Calculated properties

Within B3LYP-D4/C-PCM, the aqueous cleavage of the Si-O bond of Si(OH)2F-OSi(OH)3 (a cluster model of SiO2) by HF with H3O⁺ (3 further explicit waters, etchant at 1 mol/L, its parts already together, associative path) (remark: this method missed its lab check) is found to have a free-energy increase ΔG at 25 °C between the two states identified by ωB97M-V as setting the barrier of 32.1 kJ/mol.

Within r2SCAN, an O vacancy near the o-Hf0.5Zr0.5O2(100)/a-SiO2 interface (z = 3.3 Å into a-SiO2 (z = 0 at interface 2), bonding neighbors: 2 Si) (remark: one site in one model; the same calculation in HSE06 missed its lab check) is found to have an effective correlation energy U_eff at charge state +1 of -1.10 eV.

Within r2SCAN, an O atom (bonded to 3 Ga; 2.62 Å from the defect) at interstitial H (charge -1; as a hydroxyl; nearest metals Ga at 2.4 Å, Ga at 2.5 Å, Ga at 2.5 Å, Ga at 2.6 Å and Ga at 2.7 Å) in amorphous-phase Ga2O3 (remark: such values missed their lab check; a learned potential made the glass; metals trap two of the electrons, and in HSE06 such forms are almost never as stable as charge +1; includes a lasting rearrangement of the glass) is found to have a ¹⁷O NMR quadrupolar coupling parameter C_Q of 4.44 MHz and a quadrupole asymmetry parameter η of 0.19.

Within LAK on r2SCAN geometries, an O atom (bonded to 1 In, 2 Ga and 1 Zn; 2.40 Å from the defect) at interstitial H (charge -1; as H on metal; nearest metals Ga at 1.8 Å, Zn at 1.9 Å, In at 2.0 Å, Ga at 3.3 Å and Zn at 3.7 Å) in a-In–Ga–Zn–O with cation ratio In:Ga:Zn = 2:2:1 (remark: such values missed their lab check; a learned potential made the glass; usually not the lowest form at this charge) is found to have a ¹⁷O NMR quadrupolar coupling parameter C_Q of -4.10 MHz.

Within ωB97M-V//r2SCAN+rVV10, the reaction CH3O3S* + H* → MeSO3H at a full inhibitor layer of methanesulfonic acid (bound by MeSO3H + NH2* → CH3SO3* + NH3; 3.4 per nm²) on amorphous Si3N4 with 4.3×10¹⁴ cm⁻² NH2 and 4.3×10¹⁴ cm⁻² NH (in-plane cell area 1.16 nm²) (remark: r2SCAN+rVV10 missed its lab check on layers' densities and losses; a lower path may exist; its edge-sharing tetrahedra may be unusually reactive; one patch of a glass that a learned potential made; the slab has a lower form) is found to have an activation energy of 3.28 eV.

Within ωB97M-V//PBE0-D3(BJ), the gas-phase reaction TiCl4(NCMe) → TiCl4 + MeCN (NCMe: acetonitrile) (remark: not checked against measurements) is found to have a bond-breaking enthalpy at 298 K of 32.5 kJ/mol, a Gibbs free energy of reaction at 298 K and 1 bar of -8 kJ/mol, a Gibbs free energy of reaction at 500 K and 1 bar of -38 kJ/mol and a Gibbs free energy of reaction at 700 K and 1 bar of -68 kJ/mol.

Within r2SCAN, an O atom (bonded to 2 In and 1 Zn; 3.00 Å from the defect) at interstitial H (charge -1; as a hydroxyl; nearest metals Zn at 2.3 Å, Ga at 2.4 Å, In at 2.6 Å, In at 2.6 Å and In at 2.9 Å) in a-In–Ga–Zn–O with cation ratio In:Ga:Zn = 10:1:1 (remark: not checked against measurements; a learned potential made the glass; it may ionize in a larger cell; metals trap two of the electrons, and in HSE06 such forms are almost never as stable as charge +1; includes a lasting rearrangement of the glass; without the cell's charged background, about 0.2 eV higher per unit of positive charge; with the core hole its sign may differ) is found to have an initial-state O 1s core-level shift (CLS) from the mean O binding energy in the defect-free film of -0.45 eV and an initial-state O 1s core-level binding energy shift relative to the same atom in the defect-free structure of 0.14 eV.

A phosphorus interstitial defect in ζ-niobium pentoxide was studied in HSE06 (remark: a lower state may be missing; an unsure finite-size correction; this method missed its lab check on levels), where its spectral width of the emission at T = 300 K (h⁺ capture, initial q = +4) equals 0.74 eV.

gaseous 2-C4F6 (name: hexafluoro-2-butyne) was studied in binary-encounter-Bethe (BEB) theory on Hartree-Fock orbitals with an ωB97M-V threshold (remark: not checked against measurements), where its electron energy at the peak of the ionisation cross section equals 116 eV.

gaseous W(CO)5(PH3) (name: pentacarbonyl(phosphine)tungsten) was studied in PBE0-D3(BJ)//ωB97X-D3(BJ) (remark: not checked against measurements), where its vertical IP equals 8.04 eV, its adiabatic IE equals 7.92 eV and its vertical electron affinity EA_v equals 0.44 eV.

Within ωB97M-V/SMD//B3LYP-D4 with no outer waters, the aqueous conversion of C2H8O7P2 (singlet, closed by a hydrogen bond from an acidic OH to another of its oxygens, protonated at alcohol O and phosphoryl O ×4) to C2H8O7P2 (singlet, protonated at alcohol O and phosphoryl O ×4) (ligand, in any protonation state: 1-hydroxyethane-1,1-diphosphonate) (remark: not checked against measurements) is found to have a standard free energy change ΔG° at 25 °C of 6.8 kJ/mol.

Within transition-state theory on PBEsol with r2SCAN+rVV10's prefactor, H/Mo(110) (single adatom) (remark: the same calculation in r2SCAN+rVV10 missed its lab check on barriers; only a scale, as the barrier is under 3 kT) is found to have a jump rate per path along the easiest diffusion direction at 250 °C of 1.2e+12 s⁻¹ and a jump rate per path along the easiest diffusion direction at 400 °C of 2.1e+12 s⁻¹.

The reaction Hf(OiPr)4 → Hf(OiPr)3* + OiPr* (Hf(OiPr)4 = tetraisopropoxohafnium) at a full inhibitor layer of butanethiol (bound by BuSH → C4H9S* + ½ H2; 6.1 per nm²) on Cu (111), bare (in-plane cell area 1.48 nm²) was studied in optB88-vdW//r2SCAN+rVV10 (remark: not checked against measurements; a structure isn't fully relaxed; a surface atom is drawn up, over an unknown barrier; from a constrained structure, not a true saddle; its electronic state is in doubt), where its transition-state energy relative to the separated reactants equals 3.05 eV, its surface reaction barrier starting from the adsorbed state equals 4.08 eV and its ΔE_TS = E_TS(with inhibitor) − E_TS(without inhibitor), best site on each surface equals 4.16 eV.

A defect pair of a single vacancy and a substitutional antimony atom in silicon (charge 0, spin 1/2, about Cs symmetry, nucleus: Si with 3 Si at 2.34 to 2.35 Å and 1 Sb at 2.59 Å, 6.02 Å from the atom with the most spin) was studied in r2SCAN on HSE06 geometries (remark: the ground state is unsure; the isotropic part lacks core polarization), where its Fermi-contact hyperfine coupling a for silicon-29 equals -20.9 MHz and its anisotropic ²⁹Si hyperfine constant b (A∥ = a + 2b) equals -5.35 MHz.

Within ωB97M-V/SMD//B3LYP-D4, the aqueous cleavage of the Ti-N bond of Ti(NH2)3-NHTi(NH2)3 (a cluster model of a nitrogen-rich nitride of Ti) by F⁻ (plus 3 explicit H2O, etchant conc. 1 M, route beginning with attachment of the incoming group to the metal) (remark: this method missed its lab check; includes the metal's uptake of water; the metal may hold too few waters; forms with a further bridge, which can be much lower, were left out) is found to have a Gibbs free energy of the reactant complex relative to the separated reactants at 25 °C of -262.9 kJ/mol, a first transition-state free energy referenced to the reactants at infinite separation (titanium–fluorine bond formation, 25 °C) of -249.8 kJ/mol, a G(intermediate) − G(separated reactants) at 25 °C (bond intact, new non-aqua ligand on the metal) of -303.3 kJ/mol and a Gibbs free energy change from the separated reactants to the product complex at 25 °C of -289.9 kJ/mol.

The reaction [C4H9O3P]H* + Ru(EtCp)2 → [C4H9O3P]Ru(EtCp)* + EtCpH (Ru(EtCp)2 = bis(ethylcyclopentadienyl)ruthenium) at a full inhibitor layer of butylphosphonic acid (bound by BuPO3H2 + OH* → PC4H10O3* + H2O; 5.6 per nm²) on Cu2O(100) with 5.6 bridging OH per nm² (a model of copper's native oxide) (1.43 nm² cell) was studied in rev-vdW-DF2//r2SCAN+rVV10 (remark: not checked against measurements; a surface atom is drawn up, over an unknown barrier; crowded by its periodic images; from a constrained structure, not a true saddle), where its surface reaction barrier starting from the adsorbed state equals 8.49 eV.

Within r2SCAN+rVV10//rev-vdW-DF2, H2 on Ir(111) with 1.2 preadsorbed MeCp ligands per nm² (slab cell with a surface area of 1.61 nm²) (remark: the same calculation in rev-vdW-DF2 missed its lab check on clean surfaces) is found to have an energy of adsorption (negative = exothermic) of -0.09 eV.

Within r2SCAN, a Ga atom (with a share of the trapped electrons; neighbours O at 1.90, 1.93 and 2.06 Å; nearest metal Zn at 2.67 Å; 3.5 Å from the defect) at an O vacancy holding one H (charge -1; as H on metal; the missing O was bonded to 2 Ga and 1 Zn; nearest metals Ga at 1.6 Å, Zn at 2.0 Å, In at 3.0 Å, Zn at 3.2 Å and Zn at 3.4 Å) in amorphous In-Ga-Zn oxide (In:Ga:Zn = 1:1:2) (remark: not checked against measurements; a learned potential made the glass; it may ionize in a larger cell; metals trap two of the electrons, and in HSE06 such forms are almost never as stable as charge +1; includes a lasting rearrangement of the glass; without the cell's charged background, about 0.2 eV higher per unit of positive charge; with the core hole its sign may differ) is found to have an initial-state Ga 1s core-level shift (CLS) from the mean Ga binding energy in the defect-free film of 0.03 eV and an initial-state Ga 1s core-level binding energy shift relative to the same atom in the defect-free structure of 0.24 eV.

Within r2SCAN+rVV10, Ca+Ta co-substituted GaN in the zinc blende structure (cation site fractions: Ca 4.17%, Ta 2.08%) (zero stress, one Ga45Ca2TaN48 special quasirandom structure (SQS)) is found to have an average effective coordination number of Ga of 4.0, an average length of bonds to Ga of 1.948 Å, an average effective coordination number of Ta of 4.0, an average length of bonds to Ta of 1.947 Å, an average effective coordination number of Ca of 4.0 and an average length of bonds to Ca of 2.221 Å.

the aluminum–selenium neutral-atom pair in isolation (lowest electronic state found, relative to the separated-atom limit) was studied in scalar-relativistic Hartree-Fock (remark: not checked against measurements; the basis may hold a barely bound electron too tightly), where its interaction energy at a separation of 0.6 Å equals 525.2 eV.

Within transition-state theory on ωB97M(2)//PBE0-D3(BJ), the gas-phase reaction BMe2(OtBu) → BMe2(OH) + Me2C=CH2 (remark: not checked against measurements) is found to have a log10 of the first-order rate coefficient at the high-pressure limit, in s⁻¹, at 200 °C of -11.6, a log10 of the first-order rate coefficient at the high-pressure limit, in s⁻¹, at 300 °C of -7.1 and a log10 of the first-order rate coefficient at the high-pressure limit, in s⁻¹, at 400 °C of -4.0.

Within r2SCAN+rVV10 with HSE06 band edges, a substitutional sodium impurity at the molybdenum site in 2H-molybdenum diselenide (P63/mmc) is found to have a ZPL energy for hole capture by the -2 charge state of 0.92 eV, a relaxation energy for hole capture in charge state -2 of 0.03 eV and a spectral width of the emission at T = 300 K (h⁺ capture, initial q = -2) of 0.09 eV.

the gas-phase dissociative ionization e⁻ + guan → (CH3)2NC(N)NCH(CH3)2 + iPr⁺ + 2 e⁻ (parent molecule: the neutral radical of the N,N'-diisopropyl-2-dimethylamidoguanidinato ligand) was studied in PBE0-D3(BJ)//ωB97X-D3(BJ) (remark: not checked against measurements), where its thermochemical threshold at 0 K equals 10.32 eV.

Within r2SCAN + Boltzmann transport with a constant mean free path, B33 ZrNi (Cmcm) (r2SCAN structure, axes a < c < b) (remark: this method missed its lab check; the lattice has imaginary phonons at 295 K in one or more functionals; a component's sign depends on the scattering that is assumed; the bands' parts of the mean Hall coefficient nearly cancel, so unequal scattering could change even its sign) is found to have a low-field Hall coefficient R_0 for H ∥ a at T = 295 K of 0.334 ×10⁻¹⁰ m³/C, an ordinary low-field Hall coefficient R_H for B ∥ b at 295 K (negative for electrons) of 0.758 ×10⁻¹⁰ m³/C, an ordinary part of the weak-field Hall coefficient at 295 K for H//c (R_H < 0 if electron-like) of -1.88 ×10⁻¹⁰ m³/C and a low-field ordinary Hall constant at 295 K, averaged over field directions (positive if hole-like) of -0.261 ×10⁻¹⁰ m³/C.